Simulation summary

Compound; Case; Method; Remark; Result
Hf0.5Zr0.5O2 (polar orthorhombic, No. 29) doped with La on 3.12% of cation sites and F on 1.56% of anion sites; zero external stress, single Zr16Hf15LaO63F SQS cell, concerted ferroelectric switching by O migration across the cation layers via Pbcm; PBEsol; not checked against measurements; "polarisation switching barrier 146.1 meV per formula unit; E_reversed − E_initial (dopants fixed in place) 0.6 meV per formula unit; spontaneous polarisation along c, taken as half the switched charge 66.4 μC cm⁻²"
gas-phase ion-pair formation e⁻ + SiBr(NMe2)2 → SiBr(NMe2)⁻ + NMe2⁺ (rearranged) + e⁻; -; CCSD(T)//ωB97X-D3(BJ); not checked against measurements; thermodynamic threshold energy at 0 K 7.30 eV
amorphous In-Ga-Zn oxide (In:Ga:Zn = 3:1:1); "O atom (bonded to 1 In, 1 Ga and 2 Zn; 3.67 Å from the defect) at an O vacancy with one H 4.0 Å away (charge -1; as H on metal; the missing O was bonded to 2 In and 2 Zn; the metals nearest to the vacant site are Ga at 1.6 Å, In at 1.6 Å, Zn at 2.1 Å, Ga at 3.2 Å and Zn at 3.4 Å)"; r2SCAN; "such values missed their lab check; a learned potential made the glass; it may ionize in a larger cell; metals trap two of the electrons, and in HSE06 such forms are almost never as stable as charge +1"; "C_Q(¹⁷O) -2.56 MHz; EFG asymmetry parameter η 0.34"
a-InGaZnO (In:Ga:Zn = 2:1:1); "O atom (bonded to 1 In, 1 Ga and 1 Zn; to 2 In, 1 Ga and 1 Zn without the defect; 3.31 Å from the defect) at an O vacancy (charge 0; the missing O was bonded to 2 In, 1 Ga and 1 Zn; nearest metals Ga at 2.2 Å, Zn at 2.2 Å, In at 2.3 Å, In at 2.6 Å and In at 3.0 Å)"; r2SCAN; "not checked against measurements; a learned potential made the glass; includes a lasting rearrangement of the glass; with the core hole its sign may differ"; "ΔEB(O 1s, initial state) with respect to the pristine-film O average 0.17 eV; O 1s binding energy shift without final-state effects, relative to the same atom in the absence of the defect -0.07 eV"
Si3N4/Al0.25Ga0.75N (polar faces); "N atom (bonded to 2 Si at 1.70 to 1.73 Å and 1 Ga at 1.86 Å; 2.9 Å from the defect's centre; 1.1 Å into the amorphous Si3N4 from the interface at the metal face (0001) of Al0.25Ga0.75N) at an N dangling bond (backed by two Si and one Al) with Se in place of the N (charge 0; 1.4 Å into the amorphous Si3N4 from the interface at the metal face (0001) of Al0.25Ga0.75N) in a stack"; PBEsol ΔSCF on HSE06 geometries; "atoms' shifts narrowly missed their lab check; one small model of the interface; includes this model's interface dipole"; "N 1s core-level shift relative to the mean binding energy inside defect-free Al0.25Ga0.75N -0.60 eV; initial-state component of the N 1s binding-energy shift, referenced to the average peak position inside the pristine Al0.25Ga0.75N -1.03 eV; contribution of final-state effects to the nitrogen 1s XPS peak shift from the mean position inside the Al0.25Ga0.75N without the defect 0.43 eV"
cassiterite (SnO2); substitutional Pt on the Sn site; r2SCAN with HSE06 band edges; such peaks were too low in GaN; vertical emission energy for radiative electron capture by the +1 state 1.05 eV
monoclinic HfO2; substitutional C on the O site adjacent to substitutional Mg on the Hf site, charge -2, on the O site with 3 Hf at 2.04 to 2.14 Å, atom: Mg with 6 O at 2.02 to 2.30 Å, part of the defect; r2SCAN ΔSCF; "such values missed their lab check, which had only other elements; the frozen core may make Mg's shifts 10 to 20% too large"; "Mg 2p core-level shift with respect to Mg_Hf in the -2 charge state 0.18 eV; Mg 2p initial-state CLS vs. Mg_Hf (q = -2) 0.22 eV; final-state relaxation contribution to the Mg 2p BE shift (reference: Mg on the Hf sublattice at charge -2) -0.04 eV"
initially bare GaAs(110), after adsorbing 17.7 O per nm²; reaction 1/2 O2(g) → O(surface), 1.35 nm² cell; r2SCAN+rVV10; "this method missed its lab check on metals; a rebuilt layer, which a real surface needn't reach"; "average reaction energy from zero to this coverage -2.49 eV; avg. reaction energy, initial coverage 13.3 nm⁻², final coverage as stated -2.29 eV"
SiH4 on Si-terminated CoSi2(111) pre-covered with 3.4 EtCp nm⁻²; simulation cell of 1.49 nm² in the surface plane; rev-vdW-DF2; the layer has a lower arrangement that the search missed; Si–H bond length in the adsorbate 1.49 Å
GaN; substitutional Fe on the Ga site adjacent to substitutional Mg on the Ga site, charge -1, Cs symmetry, local vibrational mode: the highest of 3, in a phonon gap; r2SCAN; its lab check passed, but had no case like this; "mode frequency (harmonic) 374 cm^-1; harmonic frequency with ²⁶Mg replacing ²⁴Mg at the defect's Mg site 368 cm^-1"
near-interface O interstitial at Al2O3 on Al0.25Ga0.75N(0001); 0.5 Å into the Al0.25Ga0.75N from interface 1, the Ga face, (0001), of Al0.25Ga0.75N against Al2O3, bonded to 1 Al + 3 Ga at charge +2, bonded to 1 Al + 2 Ga at charge -2; HSE06; "one site in one model; the defect moves or rebonds away from this site; this method missed its lab check"; A_iso(14N) of the atom with the highest spin population, q = +2 14.6 MHz
amorphous Ga-Zn mixed oxide with a molar Ga-to-Zn ratio of 5:1; "Ga atom (neighbours O at 1.86, 1.90 and 1.91 Å; H at 1.54 Å; nearest metal Zn at 3.09 Å; 1.54 Å from the defect) at interstitial H (charge -1; as H on metal; nearest metals Ga at 1.5 Å, Ga at 2.7 Å, Ga at 2.8 Å, Ga at 3.2 Å and Zn at 3.4 Å)"; LAK on r2SCAN geometries; "such values missed their lab check; a learned potential made the glass; usually not the lowest form at this charge"; "quadrupole interaction constant C_Q of the ⁷¹Ga nucleus -27.7 MHz; EFG asymmetry parameter η 0.47"
TiSi2O6 glass; one Ar atom, at one cell's bottleneck, in a ring of 2 Ti, 4 Si and 6 O atoms, centred 1.86 Å from the nearest atom of the undisturbed glass, closest contact Ar to O 2.66 Å; transition-state theory on r2SCAN+rVV10; "not checked against measurements; a learned potential made the glass; uncertain by an order of magnitude or more; a real film may be far more permeable"; "decimal logarithm of the permeability P (mol m⁻¹ s⁻¹ Pa⁻¹) of that simulation cell in the dilute-gas limit at 25 °C -36.6; decimal logarithm of the permeability P (mol m⁻¹ s⁻¹ Pa⁻¹) of that simulation cell in the dilute-gas limit at 200 °C -28.4; decimal logarithm of the permeability P (mol m⁻¹ s⁻¹ Pa⁻¹) of that simulation cell in the dilute-gas limit at 400 °C -24.2; decimal logarithm of the permeability P (mol m⁻¹ s⁻¹ Pa⁻¹) of that simulation cell in the dilute-gas limit at 900 °C -19.9"
low-density a-InGaZnO4 model with ρ = 5.24 g·cm⁻³; "In atom (with a share of the trapped electrons; neighbours O at 2.07, 2.22, 2.50 and 2.51 Å; nearest metal Zn at 2.54 Å; 1.91 Å from the defect) at an O vacancy with one H 2.5 Å away (charge -1; as H on metal; the missing O was bonded to 1 In and 2 Zn; the metals nearest to the vacant site are Zn at 1.2 Å, In at 1.9 Å, Zn at 2.8 Å, Ga at 3.1 Å and Ga at 3.4 Å)"; r2SCAN; "not checked against measurements; a learned potential made the glass; metals trap two of the electrons, and in HSE06 such forms are almost never as stable as charge +1; without the cell's charged background, about 0.2 eV higher per unit of positive charge; with the core hole its sign may differ"; "ΔEB(In 1s, initial state) with respect to the pristine-film In average 0.14 eV; In 1s binding energy shift without final-state effects, relative to the same atom in the absence of the defect 0.01 eV"
a-InGaZnO (In:Ga:Zn = 2:1:3); "Ga atom (bonded to 4 O; 3.80 Å from the defect) at an O vacancy (charge +2; the missing O was bonded to 2 In and 1 Zn; nearest metals Zn at 2.4 Å, Zn at 2.6 Å, In at 2.7 Å, In at 3.0 Å and In at 3.1 Å)"; LAK on r2SCAN geometries; "such values missed their lab check; a learned potential made the glass"; quadrupole interaction constant C_Q of the ⁷¹Ga nucleus 15.5 MHz
H⁺ dissociation from aqueous [TeO(H3SiO4)(OH)4]⁻ to form [TeO2(H3SiO4)(OH)3]²⁻; ligand, in any protonation state: silicate; ωB97M-V/SMD//B3LYP-D4 with no outer waters and a literature proton hydration energy; "this method missed its lab check; the method's mean absolute error on like measurements is 4.1 log units"; "pKa (25 °C) 13.4; ΔrG° at 25 °C 76.7 kJ mol⁻¹"
surface reaction CO(ad) → C(ad) + O(ad) on Mo(110) with coadsorbed chlorine at 8.9 atoms/nm²; simulation cell of 1.12 nm² in the surface plane; r2SCAN+rVV10//rev-vdW-DF2; "the same calculation in rev-vdW-DF2 missed its lab check on clean surfaces' barriers; the barrier may be too high, as the path starts above the reactants' lowest state"; "intrinsic activation energy of the surface step, from the adsorbed reactant 1.39 eV; transition-state destabilization relative to the clean surface, both energies referenced to the gas (positive = less stable) 1.39 eV"
fluorite CaF2; substitutional Br on the F site, μi = μi(pure element) for every species; r2SCAN with HSE06 band edges; not checked against measurements; "formation energy (EF = Eg/2) 5.27 eV; stable charge state q at midgap EF 0.00 e"
Si self-diffusion along the Σ5 (001) twist grain boundary in diamond-cubic Si; q = 0 e; r2SCAN; "not checked against measurements; not relaxed in its magnetic state"; minimum activation energy over directions, referenced to bulk diffusion -0.86 eV
the reaction Ti(HN(CH3)2)(N(CH3)2)Cp(NH)* → Ti(N(CH3)2)Cp(NH)* + HN(CH3)2* on N/Ti-terminated TiN(100); -; r2SCAN+rVV10//rev-vdW-DF2; the same calculation in rev-vdW-DF2 missed its lab check; intrinsic activation energy of the surface step, from the adsorbed reactant 0.34 eV
Si–O bond scission of Si(CH3)2–O by aqueous H3PO4 in cyclic Si(CH3)2O(SiH2O)2 (cluster model for a low-dielectric-constant organosilicate); direct mechanism with no adduct intermediate, 3 additional explicit waters, etchant concentration 1 mol/L; PBE0-D3(BJ)/SMD//B3LYP-D4; this method missed its lab check; "maximum Gibbs energy rise from the reactants or any minimum to a later transition state at 25 °C 98.2 kJ mol⁻¹; per-bond log10 TST rate (rate in s⁻¹) for 1 M etchant at T = 25 °C -4.4"
β-Si3N4(0001) with 6.0 NH2 and 6.0 NH per nm²; "N atom (in a molecule with no bond to the surface; bonded to N and C) of intact adsorbed benzotriazole, coverage 0.67 per nm²"; r2SCAN ΔSCF on r2SCAN+rVV10 geometries; its lab check passed, but had no case like this; N 1s core-level shift excluding final-state screening, relative to the same line of the substrate 2.37 eV
diffusion of the pair of substitutional P and a vacancy on Al sites along the Σ11 (113)[1-10] symmetric tilt grain boundary in L12 Al3Sc; -; RPBE; "not checked against measurements; a lower path may exist"; "ΔEm ([1-10]) 1.27 eV; ΔEm ([33-2]) 1.38 eV; lowest-direction migration energy relative to bulk 0.19 eV; migration barrier in the easiest direction minus the bulk's, plus the segregation energy -0.37 eV"
oxidative addition reaction IrCl(CO)3 + SiH2Cl2 → IrH(SiHCl2)Cl(CO)3 in the gas phase; -; r2SCAN-D4//ωB97X-D3(BJ); the same calculation in ωB97M-V missed its lab check on transition metals' reaction enthalpies; H(products) − H(reactants) at 298 K -67.4 kJ mol⁻¹